{"compound": "a single Ru adatom on Cu(100) with a quarter monolayer of I", "method": "RPBE", "remark": "not checked against measurements; the added element's arrangement is assumed", "lowest hopping diffusion barrier [eV]": 0.726}